Within DFT-r2SCAN, K2MgBi6 [No. 164] is found to have an E_f of -0.2 eV atom⁻¹.